DFT results

crystal & case & method & remark & charge state at the electrode Fermi level [e] & defect-to-electrode electron transfer (Bader charge analysis) & shortest distance across the vacancy, Hf-Hf [angstrom] \\
\hline
vacancy on an O site in a stack of m-HfO₂(010) with TiN(001) electrodes on both sides & 6.9 Å from the electrode's outer plane at interface 2, in the monoclinic HfO2, at a site bonded to 4 Hf, 9.4×10¹³ per cm² & HSE06 & one site in one model & 0.00 & 0.00 & 3.29 \\